According to LDA, Fe₄Zn₃GaAl₄ [Imm2] (remark: doubtful: it includes the strain energy of another functional's geometry) has an E_f of -0.18 eV atom⁻¹.
At the r²SCAN level, AgPN₂ [I4̄2d] (under an applied pressure of 12 GPa) shows a unit-cell edge length a of 4.782 Å, a length of lattice vector c of 7.313 Å, a density of 6.626 g/cm^3, a mean nearest-neighbour distance of 1.801 Å, a minimum first-shell coordination distance d_min of N of 1.622 Å and a maximum first-shell bond length around nitrogen of 1.622 Å.
At the PBEsol level, Sc₂Ga₂InN₅ [Immm] shows a G_VRH of 124.2 GPa, an E_VRH of 309.8 GPa, a maximum zone-centre phonon frequency ω_max of the modelled cell of 655.3 cm^-1, a VRH Poisson's ratio of 0.247, a polycrystalline longitudinal elastic wave velocity v_l of 7.638 km s⁻¹ and a transverse sound velocity v_t of the polycrystalline aggregate of 4.424 km s⁻¹.
At the LDA level, CeZrPd₂Sb₂ [P3̄m1] (remark: not the ground state) shows a D(E) averaged from about 0.2 eV below to about 0.2 eV above E_F of 2.146 states/eV per atom, a spin polarisation in the vicinity of the Fermi level of 64.42 % and a largest single-site spin moment (m_max) of 0.427 μ_B.
At the r²SCAN level, TaPtAl [I4mm] shows a ρ(300 K) of 17.1 μΩ·cm.
According to HSE06, AgZnAlTe₃ [Cm] has an E_f of -0.52 eV atom⁻¹.
At the PET-OMat-S (machine-learned potential) level, Ba2AuAs [R3m] shows an incompressibility of 23 GPa.
According to mBJ, Ag₂ZnGeS₂Se₂ [Fmm2] has an electron effective mass of 0.23 m0.
At the SG4 level, SrLi₂Al₃ [P6/mmm] shows an incompressibility of 44 GPa.
According to r²SCAN+SOC, Zr₅MoN₆ [P6̄m2] has a V/N of 11.7 Å³/atom.
According to r²SCAN, TiVAl₂ [I4/mmm] has a D(E) averaged from about 0.2 eV below to about 0.2 eV above E_F of 0.605 states/eV per atom, a mean magnitude of the group velocity on the Fermi surface of 3.771 10⁵ m/s, a Drude ħω_p (rms average over x, y and z) of 4.401 eV, a ħω_p,ab of 4.383 eV, an ω_p ∥ c of 4.435 eV and a direction-averaged ρλ of 11.95 10⁻¹⁶ Ω m².
According to MACE-MPA-0 (machine-learned potential), Ge5SSeTe3 [R3m] (remark: doubtful: it relaxed to a cell whose proportions differ from the given one's by over 8%; without LO-TO splitting) has a highest optical phonon frequency at Γ of 274 cm^-1.